Calculated properties

HSE06 gives the neutral point defect V_C (site 2 of 2) in CaCO3-IIIb in P-1 (40-atom host supercell, chemical potentials taken from the elemental phases) (remark: doubtful: it includes the strain energy of another functional's geometry) a defect formation energy of 6.71 eV.
HSE06 gives the neutral point defect Li_i in MoHf2SnS8 in C2/m (24-atom host supercell, chemical potentials taken from the elemental phases) (remark: doubtful: it includes the strain energy of another functional's geometry) a defect formation energy of -2.42 eV.
r2SCAN predicts that the neutral point defect V_Co (site 1 of 4) in Co8NbTa2Ti in Pmm2 (24-atom host supercell, chemical potentials taken from the elemental phases) (remark: doubtful) has a defect formation energy of 2.23 eV.
r2SCAN gives a neutral vanadium-on-Ta antisite in VNb4TaN6 in R3 (48-atom host supercell, chemical potentials taken from the elemental phases) a defect formation energy of 0.35 eV.
r2SCAN gives the neutral point defect V_Ti in MoTi4Si3 in Cmmm (32-atom host supercell, chemical potentials taken from the elemental phases) a defect formation energy of 1.60 eV.
AM05 gives the neutral point defect Ag_Na in Ag3NaS2 in Fd-3m (24-atom host supercell, chemical potentials taken from the elemental phases) (remark: doubtful: it includes the strain energy of another functional's geometry) a defect formation energy of 2.19 eV.
HSE06 predicts that the neutral point defect Nb_W in WNbTa2C2 in P3m1 (24-atom host supercell, chemical potentials taken from the elemental phases) (remark: doubtful: it includes the strain energy of another functional's geometry) has a defect formation energy of -1.03 eV.
PET-OMat-S (machine-learned potential) predicts that the neutral point defect Pt_Ge in PtNbGe in P-6m2 (36-atom host supercell, chemical potentials taken from the elemental phases) has a defect formation energy of -0.89 eV.